(10-10) Ga2AlSb3 surface (space group P63mc), 7.5 Å thick layer by DFT-PBEsol => electron affinity 4.08 eV
(100) HfTaNb surface (space group I4mm), 5.0 Å thick layer by DFT-r2SCAN => mean distance to the nearest neighbour 2.762 Å, distance between the film's outermost nuclei 3.239 Å, shortest distance between two atoms 2.695 Å
(001) AgAl surface (space group Fd-3m), 4.0 Å thick layer by r2SCAN+D4 (remark: doubtful: the k-mesh, or the interpolation on it, may be too coarse) => work function 4.17 eV
(100) LaGa3Al surface (space group I4mm), 9.0 Å thick layer by DFT (LDA) => work function 3.99 eV
ceria (CeO2), (111) slab, 12.5 Å thick layer by DFT-HSE06 => surface energy 0.78 J/m2; vs experiment: CeO2 (Fm-3m): mean surface energy = 1.16 J/m² (surface enthalpy, anhydrous surface, averaged over facets, calorimetry on nanoparticles)
(010) AgIn2Te3I surface (space group Cm), 11.1 Å thick layer by DFT-HSE06 (remark: doubtful: it includes the strain energy of another functional's geometry) => surface energy 0.32 J/m2
SrMg2H6 (space group P-31m), Ca-on-Mg substitution, 1 of 6 replaced by DFT-HSE06 => computed widest gap near the Fermi level 3.984 eV, computed gap between filled and empty levels 3.984 eV
(111) L12 TiAl3 surface (space group Pm-3m), 4.6 Å thick layer by r2SCAN+rVV10 => work function 4.44 eV
GeSi2 (space group Amm2), neutral Ge-site vacancy (next to 1 Ge and 3 Si), supercell size: 36 atoms, chemical potential limit: Ge-rich by MS1 (remark: doubtful: it includes the strain energy of another functional's geometry) => formation energy 4.31 eV
(010) BaAuSbTe3 surface (space group P21/m), 8.9 Å thick layer by DFT-HSE06 => computed smallest direct gap 1.309 eV
InGaO3 II, As-on-Ga substitution, 1 of 6 replaced by DFT-HSE06 => computed widest gap near the Fermi level 2.228 eV, computed gap between filled and empty levels 2.228 eV; vs experiment: undoped InGaO3 (β-Ga2O3 type, C2/m): band gap = 3.3 eV (approximate)
Y5IrZn4 (space group P4/mmm), (110) surface, 7.4 Å film by r2SCAN+SOC => density of states within about 0.2 eV of the Fermi level 0.809 states/eV per atom
Ag, substitutional Pt, with 6.25% platinum by DFT-PBEsol => density of states within about 0.4 eV of the Fermi level 0.277 states/eV per atom
MgHgZn2S4 (space group R3m) by DFT-r2SCAN => formation energy -0.94 eV/atom
Sr2Cu3NiAs4 (space group P-4m2), neutral Ni-on-Cu antisite (4-fold site), 30-atom supercell, referenced to the pure elements by DFT-PBEsol => formation energy -0.28 eV
GaAl7Sb7As (space group Pmm2) by DFT-PBEsol => hole mass (harmonic mean over directions) 0.141 m_e, energy of mixing from GaAl7As8 and GaAl7Sb8 in the Pmm2 structure 19.36 meV/atom
(110) Au8Ge surface (space group I4/mmm), 6.2 Å thick layer by EV93 => work function 4.41 eV
(110) Mn2FePdNi2 surface (space group P4mm), 3.9 Å thick layer by DFT-r2SCAN => surface energy 1.87 J/m2
Hf5Sn3 (space group P63/mcm), Sc-on-Hf substitution (8-fold site), 1 of 20 replaced by DFT-PBEsol => substitution energy -0.35 eV
(10-10) CaPd4Ga2Al surface (space group R-3m), 6.2 Å thick layer by DFT-PBEsol => density of states within about 0.2 eV of the Fermi level 0.512 states/eV per atom
Ba2Zn7Al (space group P-4m2), Au-on-Zn substitution (site 4 of 5), with 14.3% gold by HSEsol => density of states within about 0.4 eV of the Fermi level 0.516 states/eV per atom
(11-20) NaTl2CrCl6 surface (space group P-3m1), 6.9 Å thick layer by DFT-HSE06 => electron affinity 3.75 eV
NbMoN (space group P3m1), neutral Nb-site vacancy, supercell size: 27 atoms by DFT-PBEsol => density of states within about 0.4 eV of the Fermi level 0.487 states/eV per atom
(001) CoTeO3 surface (space group Pnma), 7.9 Å thick layer by HISS (remark: not the ground state) => ionization energy 7.05 eV